First-principles data

adatom of sulfur on the TiSi(210) surface terminated by a mixed silicon–titanium layer, axes b < c < a, 1.0 S atoms/nm², most stable site by rev-vdW-DF2 (remark: this method missed its lab check on pure metals) -> S adsorption energy E_ads referenced to gas-phase H2S minus H2 (negative values are exothermic) -2.06 eV
atomic F on the Si-terminated C49-TiSi2(021) surface, axes a < c < b, 1.2 F atoms/nm², most stable site by rev-vdW-DF2 (remark: this method missed its lab check on pure metals; the real surface would probably be partly covered by its own adatoms) -> adsorption energy of F from gaseous HF with release of ½ H2(g), negative for exothermic adsorption -1.29 eV
clean GaAs(111)A-(2×2) surface, reaction GaCl(g) → GaCl* (adsorption of a growth species), surface cell area 1.66 nm² by rev-vdW-DF2//r2SCAN+rVV10 (remark: not checked against measurements) -> energy of the adsorbed system relative to the separated surface and adsorbate 0.51 eV
InN(000-1) with adsorbed H, reaction GaCH3(g) → GaCH3* (adsorption of a growth species), θ_H = 0.75 ML, cell area 1.30 nm² by r2SCAN+rVV10 (remark: not checked against measurements) -> energy of the adsorbed system relative to the separated surface and adsorbate -1.65 eV
one He atom on free-standing graphene with a divacancy whose 4 rim atoms each carry one H by HSE06-D3(BJ) on r2SCAN+rVV10 geometries (remark: r2SCAN+rVV10 missed its lab check on the few such cases measured) -> energy of the physisorbed state relative to the separated adsorbate and surface -0.023 eV
atomic Cl adsorbate on the Ru(10-11) slab, Cl at 1.5 at./nm², strongest binding site by BEEF-vdW on rescaled rev-vdW-DF2 geometries (remark: the same calculation in rev-vdW-DF2 missed its lab check on pure metals) -> adsorption energy of Cl from gaseous HCl with release of ½ H2(g), negative for exothermic adsorption -1.61 eV
one N2 molecule on pristine freestanding 1L InSe by rev-vdW-DF2 on r2SCAN+rVV10 geometries (remark: r2SCAN+rVV10 missed its lab check on the few such cases measured) -> energy of the physisorbed state relative to the separated adsorbate and surface -0.078 eV, ΔE (in-pore well, vs. free gas) 2.25 eV
atomic F adsorbate on the Mo(111) slab, F at 1.9 at./nm², strongest binding site by RPBE on rescaled rev-vdW-DF2 geometries (remark: the same calculation in rev-vdW-DF2 missed its lab check on pure metals) -> adsorption energy of F from gaseous HF with release of ½ H2(g), negative for exothermic adsorption -1.27 eV